Calculations on V₄Rh₁₆Zn₁₉Ge (space group Pm, #6) with r²SCAN yield a density of 9.80 g/cm³, an energy above competing phases of 49 meV/atom, a cohesive energy of 3.87 eV/atom and a states at Fermi level of 0.33 per eV per atom.
Calculations on TaW₂Ir (space group P4/nmm, #129) with r²SCAN yield an energy of formation of -0.21 eV per atom.
Calculations on the I-copper tungsten sulfide(001) surface with HSE06, as a correction to r²SCAN+rVV10 yield an ionisation energy by HSE06 at the most stable face of 6.32 eV and an electron affinity by HSE06 of 3.97 eV.
Calculations on IrPd11Au4Sn13Sb3 (space group P3m1) with LDA yield a volume of 19.8 Å³ per atom.
Calculations on the KLi₃In₄Te₈(102) surface (space group P4̄, #81) with r²SCAN+rVV10 yield a surface energy of 0.36 J/m².
Calculations on the beta-copper iodide(101̄3) surface (space group P3̄m1, #164) with r²SCAN+D4 yield a surface energy of 0.17 J/m².
Calculations on NaMgZnBeScSe5 (space group R3m) with r²SCAN yield a net moment of 0.00 μB per atom.
Calculations on TlAgCd₂As₂Se₆ (space group I4̄2m, #121) with HSE06 yield a calculated least direct gap of 1.92 eV and a calculated band gap with spin-orbit coupling of 1.78 eV.
Calculations on ordered Hf₀.₅Zr₀.₅O₂ (space group P2₁/c, #14) with HSE06 yield a calculated band gap of 5.59 eV.
Calculations on the CuAlSeS(011) surface (space group I2₁2₁2₁, #24) (against: water) with band alignment (HSE06, as a correction to r²SCAN+rVV10) (remark: from the mean of two faces 0.5 eV apart) yield a margin for making hydrogen at pH 7 by HSE06 of 0.52 eV, a margin for making oxygen at pH 7 by HSE06 of 0.91 eV and a limiting margin for splitting neutral water by HSE06 at the most stable face of 0.52 eV.
With DD-RSH-CAM with spin-orbit coupling, we obtain for InSb₃O₆(PO₄)₂ (space group P1, #1) a calculated band gap of 4.52 eV.
With PBEsol, we obtain for YFe₂₄Ni₂₃ (space group Fmmm, #69) a net moment of 1.56 μB per atom.